Computed values

Task: estimate the r2SCAN+SOC result for Pb substituting for Ga in Pd4Ga3Ge [R3] (1 in 12) (remark: doubtful: it includes the strain energy of another functional's geometry).
Answer: substitution energy 1.73 eV

Task: estimate the DFT (r2SCAN) result for a Ge substitutional on Si (5-fold site) in La2Pt4SnSi3 [No. 21] (site fraction 1/9).
Answer: substitution energy 0.30 eV

Task: estimate the hybrid DFT (HSE06) result for a Cd substitutional on Au in purple plague (AuAl2) (site fraction 1/8) (remark: doubtful: it includes the strain energy of another functional's geometry).
Answer: substitution energy 2.15 eV

Q: What does PET-OMat-S (machine-learned potential) give for an Al substitutional on Ir (site 2 of 2) in Pu2Ir [No. 157] (site fraction 1/9)?
A: The substitution energy is 1.59 eV.

Task: estimate the MS0 result for a La substitutional on Ba in Ba3SrAs [No. 166] (site fraction 1/21) (remark: doubtful: it includes the strain energy of another functional's geometry).
Answer: substitution energy 0.26 eV

Q: What does DFT (PBEsol) give for an Au substitutional on Ni (next to 4 Ni, 4 Pd and 4 Pt) in FePtPd2Ni4 [No. 47] (site fraction 1/16)?
A: The substitution energy is 0.35 eV.

Q: What does PET-MAD-S 1.6 (machine-learned potential) give for a Nb substitutional on Hf (site 2 of 4) in Hf7C3 [No. 166] (site fraction 1/28)?
A: The substitution energy is 0.50 eV.

Q: What does rVV10 give for Br substituting for Cl (2-fold site) in H4CdCN2OCl2 [P-1] (1 in 8) (remark: doubtful: the cell isn't fully relaxed)?
A: The substitution energy is 0.32 eV.

Q: What does r2SCAN+rVV10+SOC give for a Zr substitutional on Sb (next to 6 Se) in Sb2Se2Te [No. 160] (site fraction 1/14)?
A: The substitution energy is -3.02 eV.

Task: estimate the BLYP result for a Pb substitutional on In in Mg2AuIn [No. 123] (site fraction 1/8) (remark: doubtful: it includes the strain energy of another functional's geometry).
Answer: substitution energy 0.23 eV

Q: What does PET-OMat-S (machine-learned potential) give for a Pb substitutional on Si in Hf2ZnSi [No. 2] (site fraction 1/8)?
A: The substitution energy is 2.31 eV.

Q: What does PET-OMat-S (machine-learned potential) give for a Na substitutional on Cd in chalcopyrite CdGeP2 (site fraction 1/10)?
A: The substitution energy is 0.39 eV.

Task: estimate the r2SCAN+SOC result for an Au substitutional on Zn in TaNi6Zn [No. 187] (site fraction 1/6) (remark: doubtful: it includes the strain energy of another functional's geometry).
Answer: substitution energy 0.96 eV

Q: What does hybrid DFT (HSE06) give for a S substitutional on Se in Li4SeO5 [No. 15] (site fraction 1/4) (remark: doubtful: it includes the strain energy of another functional's geometry)?
A: The substitution energy is -1.75 eV.

Task: estimate the DFT (PBEsol) result for Ga substituting for Si in Ca4Al3Si [Pmm2] (1 in 4).
Answer: substitution energy 0.22 eV

Q: What does DFT (r2SCAN) give for a Sn substitutional on In in TiAl3-type Pd3In (site fraction 1/8)?
A: The substitution energy is -0.04 eV.